Computed values

When an O atom (neighbours Ga at 1.82 Å (which has 4 O), In at 2.10 Å (5 O), In at 2.45 Å (6 O)) in amorphous InGaZnO4 (cooled at 270 K/ps) (defect-free, quenched sample 4, rearranged to a lower form, 1 eV broadening, energy scale calibrated to ZnO's measured peak) is calculated with r²SCAN with a full core hole (remark: not checked against measurements; a learned potential made the glass), the peak cross-section of the O K-edge absorption (1st of 4 peaks) is 0.76 Mb, the peak cross-section of the O K-edge absorption (2nd of 4 peaks) is 0.80 Mb, the peak cross-section of the O K-edge absorption (3rd of 4 peaks) is 0.83 Mb and the peak cross-section of the O K-edge absorption (4th of 4 peaks) is 0.37 Mb.